{"formula": "MgNa2SnSe4 (magnesium sodium tin selenide)", "sg": "#82", "xc": "MGGAC", "hole effective mass m_h* harmonically averaged over directions [mₑ]": 0.757}
{"formula": "CH4N2S", "sg": "#26", "xc": "r2SCAN+D3(BJ)", "remark": "doubtful", "hole effective mass m_h* harmonically averaged over directions [mₑ]": 1.570}
{"formula": "Bi2WO6 (bismuth tungsten oxide)", "sg": "#41", "case": "-3% biaxial strain in the (001) plane", "xc": "GAM", "hole effective mass m_h* harmonically averaged over directions [mₑ]": 3.279}
{"formula": "C4H4BI3N2", "sg": "#2", "xc": "HSE06+D3(BJ)", "remark": "doubtful", "hole effective mass m_h* harmonically averaged over directions [mₑ]": 1.531}
{"formula": "LiSeO4", "sg": "#2", "xc": "GGA-PBEsol", "remark": "doubtful", "hole effective mass m_h* harmonically averaged over directions [mₑ]": 5.134}
{"formula": "PbMn2Cl6 (lead manganese chloride)", "sg": "#162", "xc": "r²SCAN", "remark": "doubtful", "hole effective mass m_h* harmonically averaged over directions [mₑ]": 1.603}
{"formula": "C3H6CrN2O6", "sg": "#11", "case": "-0.75% biaxial strain in the (001) plane", "xc": "SG4", "remark": "doubtful", "hole effective mass m_h* harmonically averaged over directions [mₑ]": 5.308}
{"formula": "C4H10Se", "sg": "P1", "case": "+1% biaxial strain in the (010) plane", "xc": "LDA", "hole effective mass m_h* harmonically averaged over directions [mₑ]": 3.728}
{"formula": "Sr2TeI2", "sg": "#166", "xc": "LDA (VWN)", "hole effective mass m_h* harmonically averaged over directions [mₑ]": 0.657}
{"formula": "AuInS2 (gold indium sulfide)", "sg": "#84", "case": "+0.5% biaxial strain in the (001) plane", "xc": "r²SCAN", "remark": "doubtful: it relaxed to a cell whose proportions differ from the given one's by over 8%", "hole effective mass m_h* harmonically averaged over directions [mₑ]": 1.195, "strain energy per atom [meV per atom]": 0.011, "average in-plane normal stress (+ tensile, − compressive) [GPa]": 0.059}
{"formula": "YAlCO", "sg": "R-3m", "case": "-1.6% uniaxial strain along [11-20]", "xc": "GGA-PBEsol", "hole effective mass m_h* harmonically averaged over directions [mₑ]": 0.420, "strain energy per atom [meV per atom]": 2.966, "uniaxial stress (tension positive) [GPa]": -4.436}
{"formula": "Kr", "sg": "P63/mmc", "case": "-1% uniaxial strain along [1-100]", "xc": "rVV10", "remark": "doubtful: two programs disagree under rVV10", "hole effective mass m_h* harmonically averaged over directions [mₑ]": 1.747}
{"formula": "LaYO3 (lanthanum yttrium oxide)", "sg": "#74", "xc": "r²SCAN", "hole effective mass m_h* harmonically averaged over directions [mₑ]": 1.121}
{"formula": "C5H5N3O", "sg": "#2", "xc": "r2SCAN+D3(BJ)", "remark": "doubtful", "hole effective mass m_h* harmonically averaged over directions [mₑ]": 2.143}
{"formula": "La2PbI2 (lanthanum lead iodide)", "sg": "#166", "xc": "vdW-DF3-opt1", "remark": "doubtful: the gap is so narrow that the bands may be inverted", "hole effective mass m_h* harmonically averaged over directions [mₑ]": 0.599}
{"formula": "BiO2 (bismuth oxide)", "sg": "#15", "case": "+1% biaxial strain in the (001) plane", "xc": "r²SCAN", "hole effective mass m_h* harmonically averaged over directions [mₑ]": 1.979, "strain energy per atom [meV per atom]": 1.285, "average in-plane normal stress (+ tensile, − compressive) [GPa]": 1.663}